DFT results

| Crystal | Space group | Case | Functional | Change in volume [%] |
|---|---|---|---|---|
| Ga2AlP2Sb | P3m1 | at 6 GPa | DFT (r2SCAN) | -6.737 |
| AlBN2 | P-4m2 | at 2 GPa | DFT (r2SCAN) | -0.706 |
| hafnium(IV) selenide | R-3m | at 2 GPa | r2SCAN+D3(BJ) | -5.297 |
| GaB2P3 | P3m1 | at 8 GPa | DFT (r2SCAN) | -5.460 |
| Mg2Zn3O5 | I-4m2 | at 6 GPa | DFT (r2SCAN) | -3.832 |
| CdPbSeTe | P3m1 | at 1.5 GPa | r2SCAN+D3(BJ) | -4.992 |
| HfZr2Se3Te3 | P3m1 | at 3 GPa | r2SCAN+D3(BJ) | -7.721 |
| Cs2SrF4 | I4/mmm | at 4 GPa | hybrid DFT (HSE06) | -9.524 |
| Mg2ZnO3 | I4/mmm | at 4 GPa | DFT (r2SCAN) | -2.120 |
| ZrPd2Au | I4/mmm | at 5 GPa | DFT (r2SCAN) | -2.591 |
| ScInW2O8 | P-3m1 | at 4 GPa | DFT (r2SCAN) | -8.271 |
| zirconium(IV) selenide | R-3m | at 4 GPa | r2SCAN+D3(BJ) | -8.879 |
| SiC | P-6m2 | at 3 GPa | r2SCAN+rVV10 | -7.630 |
| Ca3Se2Te | P-3m1 | at 2 GPa | DFT (r2SCAN) | -3.821 |
| ZrVBr6 | P-31m | at 4.5 GPa | r2SCAN+D3(BJ) | -16.15 |
| wurtzite aluminum monophosphide | - | at 3 GPa | DFT (r2SCAN) | -3.051 |
| stannite Cu2ZnSiTe4 | I-42m | at 3 GPa | hybrid DFT (HSE06) | -4.872 |
| Ba2TaO4 | I4/mmm | at 4 GPa | DFT (r2SCAN) | -2.891 |
| ZrAgGa2 | P4/mmm | at 3 GPa | DFT (r2SCAN) | -2.480 |
| InAl2P2Sb | I-4m2 | at 4 GPa | DFT (r2SCAN) | -5.008 |
| 1T-palladium diselenide | - | at 5 GPa | DFT (PBEsol) | -5.404 |
| Sc2InN3 | P-3m1 | at 2 GPa | DFT (r2SCAN) | -0.953 |
| Sc2AuIn | P4/mmm | at 0.5 GPa | DFT (r2SCAN) | -0.552 |
| GaAsS4 | I-4 | at 1.5 GPa | DFT (r2SCAN) | -6.104 |